Computed values

When TiI4 adsorbed on a full inhibitor layer of aniline (bound by aniline → C6H6N* + ½ H2; 5.4 per nm²) on bare (111) face of copper (slab cell with a surface area of 1.48 nm²) is calculated with transition-state theory on optB88-vdW//r2SCAN+rVV10 (remark: not checked against measurements; with estimated vibrations), the log10(k_des/s⁻¹) for molecular desorption at 250 °C is 12.7.

We ran transition-state theory on optB88-vdW//r2SCAN+rVV10 on MoO2Cl2 adsorbed on Cl-terminated monoclinic HfO2(-111) (2.3 terminal and 6.9 bridging Cl nm⁻²) (slab cell with a surface area of 1.31 nm²) (remark: not checked against measurements; includes the strain of a crowded layer) and found that its log10(k_des/s⁻¹) for molecular desorption at 150 °C is 11.6 and its log10(k_des/s⁻¹) for molecular desorption at 250 °C is 12.5.

We ran transition-state theory on optB88-vdW//r2SCAN+rVV10 on tris(tert-butoxy)(hydroxy)silane adsorbed on a full inhibitor layer of (dimethylamino)trimethylsilane (bound by SiMe3(NMe2) + H* → SiC3H9* + C2H7N; 2.8 per nm²) on OH-terminated amorphous SiO2 (4.1 OH nm⁻²) (slab cell with a surface area of 1.45 nm²) (remark: not checked against measurements; one patch of a glass that a learned potential made; the slab has a lower form; with estimated vibrations) and found that its log10(k_des/s⁻¹) for molecular desorption at 150 °C is 8.5, its log10(k_des/s⁻¹) for molecular desorption at 250 °C is 10.7 and its log10(k_des/s⁻¹) for molecular desorption at 350 °C is 12.1.

When tetrakis(dimethylamido)hafnium adsorbed on a full inhibitor layer of benzoic acid (bound by PhCOOH + NH2* → C7H5O2* + NH3; 4.3 per nm²), less one molecule per cell, on a-Si3N4 slab terminated by NH2 (4.3 nm⁻²) and NH (4.3 nm⁻²) (slab cell with a surface area of 1.16 nm²) is calculated with transition-state theory on optB88-vdW//r2SCAN+rVV10 (remark: not checked against measurements; one patch of a glass that a learned potential made; the slab has a lower form; with estimated vibrations), the log10(k_des/s⁻¹) for molecular desorption at 150 °C is 8.4, the log10(k_des/s⁻¹) for molecular desorption at 250 °C is 10.5 and the log10(k_des/s⁻¹) for molecular desorption at 350 °C is 11.9.